DFT results

HSE06 gives Si-site As next to Si-site P (As_Si–P_Si) in α-quartz silicon dioxide (P3221) (charge +1, spin 1/2, about C1 symmetry, nucleus: O with 1 Si at 1.64 Å and 1 As at 1.72 Å, 1.72 Å from the atom with the most spin) (remark: this charge is never the stable one) a Fermi contact hyperfine coupling a_iso of ¹⁷O of -65.8 MHz, an anisotropic part b of the ¹⁷O hyperfine interaction (A∥ = a_iso + 2b) of -7.36 MHz, a ¹⁷O C_Q of -8.30 MHz, a η of 0.26, a net unpaired spin inside the atomic Voronoi polyhedron of 0.041 electrons and a local s-channel spin population (PAW-sphere projection) of 0.007 electrons.
r²SCAN on HSE06 geometries gives O-site F (F_O) in corundum (aluminium oxide) (charge 0, spin 1/2, about C2 symmetry, nucleus: O with 4 Al at 1.86 to 1.99 Å, 1.89 Å from the atom with the most spin, mean of 2 alike) (remark: this charge is never the stable one; in a test radical the isotropic part was over 25% off the all-electron value) a Fermi contact hyperfine coupling a_iso of ¹⁷O of -41.0 MHz and an anisotropic part b of the ¹⁷O hyperfine interaction (A∥ = a_iso + 2b) of -1.95 MHz.
r²SCAN on HSE06 geometries predicts that N at an interstitial site (N_i) in monoclinic IGZO (InGaZnO4) (P2/m) (Ga and Zn ordered in rows, charge +1, spin 1, about Cs symmetry, nucleus: O with 2 Ga at 1.87 to 2.06 Å and 2 Zn at 1.98 to 1.99 Å, 3.57 Å from the atom with the most spin) (remark: this charge is never the stable one; in a test radical the isotropic part was over 25% off the all-electron value) has a Fermi contact hyperfine coupling a_iso of ¹⁷O of -3.99 MHz and an anisotropic part b of the ¹⁷O hyperfine interaction (A∥ = a_iso + 2b) of -1.43 MHz.
PBEsol on HSE06 geometries gives O-site C next to O-site C (C_O–C_O) in monoclinic hafnium dioxide (charge +1, spin 1/2, on the O site with 3 Hf at a mean 2.08 Å and the O site with 3 Hf at a mean 2.08 Å, about C1 symmetry, nucleus: O with 4 Hf at 2.13 to 2.30 Å, 2.73 Å from the atom with the most spin) a Fermi contact hyperfine coupling a_iso of ¹⁷O of -5.60 MHz, an anisotropic part b of the ¹⁷O hyperfine interaction (A∥ = a_iso + 2b) of -2.18 MHz, a ¹⁷O C_Q of -0.84 MHz and a net unpaired spin inside the atomic Voronoi polyhedron of 0.018 electrons.
PBEsol on HSE06 geometries predicts that interstitial O (O_i) in bixbyite yttrium(III) oxide (charge +1, spin 1/2, about C1 symmetry, nucleus: O with 1 O at 1.32 Å and 3 Y at 2.31 to 2.60 Å, 1.32 Å from the atom with the most spin) has a Fermi contact hyperfine coupling a_iso of ¹⁷O of -12.1 MHz, an anisotropic part b of the ¹⁷O hyperfine interaction (A∥ = a_iso + 2b) of -56.2 MHz and a net unpaired spin inside the atomic Voronoi polyhedron of 0.330 electrons.
DD-PBE0 on HSE06 geometries predicts that O-site P (P_O) in wurtzite zinc(II) oxide (charge 0, spin 1/2, about C1 symmetry, nucleus: O with 4 Zn at 1.96 to 1.98 Å, 3.29 Å from the atom with the most spin) has a Fermi contact hyperfine coupling a_iso of ¹⁷O of -9.48 MHz, an anisotropic part b of the ¹⁷O hyperfine interaction (A∥ = a_iso + 2b) of -4.45 MHz, a ¹⁷O C_Q of -0.80 MHz and a net unpaired spin inside the atomic Voronoi polyhedron of 0.026 electrons.
DD-PBE0 on HSE06 geometries gives Sn-site Al next to an O vacancy defect (Al_Sn–Vac_O) in rutile stannic oxide (P42/mnm) (charge +2, spin 1/2, about Cs symmetry, nucleus: O with 1 Al at 1.91 Å and 2 Sn at 2.12 to 2.13 Å, 2.63 Å from the atom with the most spin, mean of 2 alike) a Fermi contact hyperfine coupling a_iso of ¹⁷O of -9.31 MHz, an anisotropic part b of the ¹⁷O hyperfine interaction (A∥ = a_iso + 2b) of -9.39 MHz, a ¹⁷O C_Q of 5.68 MHz and a net unpaired spin inside the atomic Voronoi polyhedron of 0.052 electrons.
DD-PBE0 on HSE06 geometries predicts that interstitial O next to interstitial O in HfZrO4 (Pc) (polar orthorhombic phase, Hf and Zr in alternate (001) planes, charge -1, spin 1/2, about C1 symmetry, nucleus: O with 1 O at 2.01 Å, 2 Hf at 2.06 to 2.46 Å and 1 Zr at 2.10 Å, part of the defect and with the most spin) (remark: this charge is never the stable one) has a Fermi contact hyperfine coupling a_iso of ¹⁷O of -57.5 MHz, an anisotropic part b of the ¹⁷O hyperfine interaction (A∥ = a_iso + 2b) of -88.8 MHz, a ¹⁷O C_Q of -8.15 MHz and a net unpaired spin inside the atomic Voronoi polyhedron of 0.542 electrons.
PBEsol on HSE06 geometries gives Al on Zr's site in monoclinic ZrO2 (P21/c) (charge +1, spin 1, about C1 symmetry, nucleus: O with 1 Al at 1.98 Å and 3 Zr at 2.20 to 2.64 Å, 3.05 Å from the atom with the most spin) (remark: a lower, rearranged state exists) a Fermi contact hyperfine coupling a_iso of ¹⁷O of -4.37 MHz, an anisotropic part b of the ¹⁷O hyperfine interaction (A∥ = a_iso + 2b) of -7.13 MHz, a ¹⁷O C_Q of -1.44 MHz and a net unpaired spin inside the atomic Voronoi polyhedron of 0.096 electrons.
PBEsol on HSE06 geometries gives Cu on Ga's site in beta-Ga2O3 (C2/m) (charge 0, spin 1, on the Ga site with 6 O at a mean 2.00 Å, about Cs symmetry, nucleus: O with 3 Ga at 1.87 to 2.07 Å and 1 Cu at 2.05 Å, 2.05 Å from the atom with the most spin, mean of 2 alike) a Fermi contact hyperfine coupling a_iso of ¹⁷O of -21.0 MHz, an anisotropic part b of the ¹⁷O hyperfine interaction (A∥ = a_iso + 2b) of -11.4 MHz, a ¹⁷O C_Q of -2.31 MHz and a net unpaired spin inside the atomic Voronoi polyhedron of 0.136 electrons.